First-principles data

When a sheet of InSbSeTe2 (space group R3m) (3 layers) is calculated with revPBE+D3, the theoretical band gap is 0.0 eV. We ran rigid-ion Morse (force field) on a ZnTiO3(010) slab (space group Pna2_1, #33) (7.6 Å thick film) (remark: doubtful) and found that its surface energy is 1.8 J/m².